Calculated properties

crystal	space group	case	observed	theory	remark	result
Ta6CN5	P-6m2, hexagonal	-	-	GGA-PBEsol	-	ΔHf -1.2 eV per atom
V2AlC MAX phase	P63/mmc	+3% uniaxial strain along [1-100]	unstrained V2AlC (MAX phase, P63/mmc): band gap 0 eV (a metal, no gap)	SCAN+rVV10	-	calculated band gap Eg 0.0 eV
InGa2Al2P5	Imm2, orthorhombic	-	-	GGA-PBEsol	-	wavenumber of the lowest-lying optical phonon at the Brillouin zone centre (negative if imaginary) 62.94 cm⁻¹; mean electronic dielectric constant ε∞ 9.735; lattice thermal conductivity (κxx + κyy + κzz)/3 at 300 K 28.13 W m⁻¹ K⁻¹; Tr(κL)/3 at 300 K with zero isotopic mass variance 28.68 W m⁻¹ K⁻¹; static refractive index n(0) averaged over directions 3.120
Ba4Li3AgAs4	Imm2	on the lattice of Ba4Li3AgP4	-	r²SCAN	without LO-TO splitting	top zone-centre optical mode 398 cm⁻¹
Hf2SnGeO8	Cmmm, orthorhombic	-	-	r²SCAN	without LO-TO splitting	top zone-centre optical mode 806 cm⁻¹
PtRh2	Cmcm	-	-	r²SCAN	-	density ρ 15.51 g/cm³; ⟨dNN⟩ 2.700 Å; lattice parameter a 8.137 Å; b 4.695 Å; lattice parameter c 4.495 Å; average distance from the Rh site to its 12 nearest neighbors 2.723 Å
Fr2ZnTe2	Ibam, orthorhombic	-	-	HSE	-	calculated band gap Eg 2.5 eV
RbMgAgTe2	I-4m2, tetragonal	-	-	TASK	doubtful	harmonic average of the effective mass of holes over crystal directions 0.909 m0
Ga6BAs7	R3m, rhombohedral	-	-	LDA	-	calculated band gap Eg 0.0 eV
Si2Te	Cmcm	at 2 GPa	-	LDA	-	calculated band gap Eg 0.0 eV
PdAl2	Fm-3m, cubic	-	-	HSE12	-	atomic volume 17 Å³/atom
Rh2CoAl3	P4/mmm, tetragonal	-	-	r²SCAN	-	electronic density of states near the Fermi level (within about 0.2 eV) 0.231 states/eV per atom; spin polarization near the Fermi level 41.90 %; maximum atom-resolved spin moment 0.681 μB
TiZrPbSe6	R3, rhombohedral	-	-	optB88-vdW	-	electronic density of states near the Fermi level (within about 0.2 eV) 0.729 states/eV per atom
GaAlB2As4	Amm2, orthorhombic	-	-	HSE	-	atomic volume 18 Å³/atom
Ta2Nb4C3N3	P3m1, trigonal	-	-	MACE-MPA-0 (machine-learned potential)	-	K0 320 GPa
potassium lanthanum sulfide (KLaS2)	P6_3/mmc, hexagonal	-	-	GGA-PBEsol	-	elastic constant C13 21.38 GPa; elastic constant C33 59.84 GPa; elastic constant C44 18.73 GPa; polycrystalline Poisson's ratio ν (Hill average) 0.262; longitudinal sound velocity vl (polycrystalline) 4.433 km s⁻¹; vt (polycrystal) 2.519 km s⁻¹